DFT results

DFT (r2SCAN) gives orthorhombic MgNaRbBr₂Cl₂ (space group #26) a compression modulus of 24 GPa. DFT (r2SCAN) gives cubic NdSr₃O₄ (space group #221) a smallest eigenvalue of the plasma frequency tensor of 3.86 eV, an intermediate-to-maximum principal plasma frequency ratio of 1, a solar absorptance αs (flat surface) of 54 %, a daylight transmittance at a film thickness of 10 nm of 94 %, a LSPR quality factor −ε′/ε″ (λ = 633 nm) of 0.83 and an optical reflectance for 633 nm light of 41 %. perturbation theory (r2SCAN) predicts that tetragonal MgCuAgGeTe₄ (space group #82) (temperature: 900, bands: hse06, carriers: electrons, doping: 19) has a high-frequency dielectric constant ε∞ used in the AMSET calculation of 11.1. G0W0@r2SCAN predicts that cubic GaSr₂GeO₆ (space group #225) has a G0W0 band narrowing at the Fermi level (r2SCAN starting point) of 8 %, an occupied quasiparticle bandwidth from one-shot GW on r2SCAN of 10.29 eV and a quasiparticle renormalization factor Z at EF from G₀W₀ on top of r²SCAN of 0.47. DFT (r2SCAN) gives ZrSn2O6 (space group Cmmm) a tensile modulus of 254 GPa. r2SCAN+rVV10 predicts that rhombohedral Sn₂₉Zn₅Ba₄Cs₂ (space group #146) has a V/N of 32.2 Å³/atom. strained cells' levels (r2SCAN, without spin-orbit coupling) predicts that trigonal CuLuTe₂ (space group #156) (temperature: 900, bands: hse06, carriers: electrons, doping: 19) has a deformation potential Ξ of the conduction band of 1.1 eV. hybrid DFT (HSE06) gives Ge2Si (space group P-62m) a V/N of 21.9 Å³/atom. Boltzmann equation in r2SCAN predicts that trigonal AlGeP (space group #156) (temperature: 300) has an isotropic average of the lattice thermal conductivity at room temperature at the r2SCAN level of 46.0 W/m-K, a 300 K lattice thermal conductivity (LTC) in the lowest-κ direction from r2SCAN Boltzmann transport calculations of 29.94 W/m-K, a lattice thermal conductivity anisotropy ratio κ_max/κ_min at room temperature (BTE, r2SCAN) of 1.81, a r2SCAN Boltzmann-equation mean phonon linewidth relative to frequency at room temperature of 0.35 % and a coherence fraction κC/(κP + κC) at room temperature from r2SCAN BTE calculations of 0.35 %. DFT (r2SCAN) gives rhombohedral ordered Ga₀.₂Al₀.₈ (space group #166) a V/N of 16.2 Å³/atom. Boltzmann equation in r2SCAN+rVV10 gives monoclinic Ag₅LaBa₂Se₆ (space group #12) a coherence fraction κC/(κP + κC) at room temperature from r2SCAN BTE calculations of 30.98 %, a lattice thermal conductivity anisotropy ratio κ_max/κ_min at room temperature (BTE, r2SCAN) of 1.49, a 300 K lattice thermal conductivity (LTC) in the lowest-κ direction from r2SCAN Boltzmann transport calculations of 0.43 W/m-K, a r2SCAN Boltzmann-equation mean phonon linewidth relative to frequency at room temperature of 6.67 % and an average κL at room temperature (BTE, r2SCAN) of 0.57 W/m-K. hybrid DFT (HSE06) predicts that rhombohedral ordered GeTe₀.₇₅S₀.₂₅ (space group #166) has a theoretical direct band gap of 0.45 eV.